With r2SCAN+rVV10, we obtain for P6_3/mmc Ti2GaN(0001) grown on Pm-3m TmTl(111) a work of separation of 2.92 J/m², a shortest distance across of 2.90 Å and a contact potential of 0.64 eV.
Calculations on an AlGaN (Al fraction 0.5625)/AlGaN (Al fraction 0.875) heterostructure grown on AlN(0001) with HSE06 + spin-orbit coupling yield an electron barrier from the first layer into the second of 0.516 eV, a theoretical first layer's gap of 4.539 eV and a theoretical second layer's gap of 5.327 eV.
Calculations on F-43m CdSe(110) grown on P-4m2 CdZnTe2(100) [zincblende (110)], coincidence cell 2 with r2SCAN+rVV10 yield a work of separation of 0.86 J/m², a shortest distance across of 2.46 Å and an interface dipole of -0.08 eV.
Calculations on the amorphous Dy0.7Ga0.3O1.5/GaN heterojunction with dielectric-dependent PBE0 (remark: a learned potential made the glass; 4f levels left out) yield a theoretical insulator gap of 5.471 eV.
Calculations on Ag(111) in contact with 4H-type SiC(11−20) with r2SCAN+rVV10 yield a spacing of 2.10 Å.
Calculations on I4_1/amd TbAsO4(100) grown on P-3m1 HfS2(0001) with r2SCAN+rVV10 yield a work of separation of 0.34 J/m², a shortest distance across of 2.93 Å and an interface dipole of 0.24 eV.
Calculations on P4/mmm TiAl(110) grown on F-43m ZnSe(100) with r2SCAN+rVV10 (remark: this method failed a lab check: work of separation) yield a work of separation of 1.72 J/m².
With r2SCAN+rVV10, we obtain for R-3m SrSn2As2(0001) grown on P4_2/mnm GeO2(100) (remark: this method failed a lab check: work of separation) a work of separation of 0.33 J/m².
Calculations on Al0.375Ga0.625As/Al0.875Ga0.125As on GaAs(001) with HSE06 + spin-orbit coupling yield an electron barrier from the first layer into the second of -0.142 eV, a hole barrier from the first layer into the second of 0.294 eV, a theoretical first layer's gap of 1.812 eV and a theoretical second layer's gap of 1.965 eV.
With r2SCAN+rVV10 with HSE06 band edges, we obtain for R3m BaTiO3(11-20) on Pnma ThS2(011) a valence offset (film less substrate) of -2.22 eV and a conduction offset (film less substrate) of -0.20 eV.
Calculations on Ba on AlGaN2(0001) with r2SCAN with HSE06 band edges (remark: this method failed its lab check) yield an electron barrier of 1.22 eV and a hole barrier of 2.96 eV.
With DFT-r2SCAN, we obtain for the Ta2Co/c-BN(001) contact an interface energy of 3.79 J/m².
Calculations on a crystalline VAlN2 gate on amorphous ZrO2, interfacial oxygen 2 nm⁻² with DFT-r2SCAN (remark: a learned potential made the glass; this method failed its lab check) yield an effective work function of 4.079 eV.
Calculations on I4_1md TaAs(103) grown on R-3m Sb2Te3(0001) with r2SCAN+rVV10 (remark: this method failed a lab check: work of separation) yield a work of separation of 0.47 J/m².
With DFT-r2SCAN, we obtain for CoSi2(001) contact to Si(001) with Co at half-monolayer coverage and bismuth substituted for silicon at the interface (2D concentration of 1.69×10¹⁴ atoms per cm²) (remark: an idealized interface; this method failed its lab check) a shift of the electron barrier (doped less clean) of -0.02 eV.
Calculations on Sb substituting for P at the Au(001)/InP(001) interface (2D concentration of 1.43×10¹⁴ atoms per cm²) with DFT-HSE06 (remark: an idealized interface; the same calculation in r2SCAN failed its lab check on Si and Ge) yield an energy relative to the main interface site (in place of P, in the interior of InP) of 0.20 eV, an energy relative to the main interface site (in place of P, in the fourth atomic layer of InP) of 0.17 eV and an energy relative to the main interface site (in place of P, in the second atomic layer of InP) of 0.00 eV.
With r2SCAN+rVV10, we obtain for Pnma Co2Si(001) grown on Pmc2_1 ScAlN2(100) [wurtzite (11-20)] (remark: this method failed a lab check: work of separation) a work of separation of 2.04 J/m².
With r2SCAN+rVV10, we obtain for Pm-3m TbHg(110) grown on P4/mmm TiAl(110) a work of separation of 2.20 J/m², a shortest distance across of 2.71 Å and a contact potential of -0.43 eV.
With dielectric-dependent PBE0, we obtain for amorphous Zn0.9Ti0.1O1.1 on monolayer MoS2 (remark: a learned potential made the glass; this method failed its lab check) a theoretical insulator gap of 3.381 eV.
Calculations on Os(0001) on Ta3N5(110) (pseudobrookite structure) with r2SCAN+rVV10 (remark: this method failed its lab check) yield a work of separation of 2.19 J/m², a work of adhesion (at most twice the metal's surface energy) of 2.19 J/m² and a contact angle of 114 degrees.
With r2SCAN+rVV10, we obtain for Hf(0001) in contact with Sc2O3(110) (remark: this method failed a lab check: a work of adhesion's change between two substrates) a work of separation of 1.86 J/m², a work of adhesion (at most twice the metal's surface energy) of 1.86 J/m² and a contact angle of 98 degrees.
Calculations on C2/m TaSb2(001) grown on R-3m RbErO2(10-14) with r2SCAN+rVV10 (remark: this method failed a lab check: work of separation) yield a work of separation of 0.95 J/m².
With r2SCAN+rVV10, we obtain for F-43m InSb(110) grown on Pmc2_1 ScAlN2(100) [wurtzite (11-20)] a work of separation of 0.77 J/m², a shortest distance across of 2.12 Å and an interface dipole of 2.28 eV.
Calculations on a largely disordered NiTi gate on amorphous Al2O3, interfacial oxygen 2 nm⁻² with r2SCAN with HSE06 band edges (remark: a learned potential made the glass; doubtful) yield a hole barrier of 4.603 eV.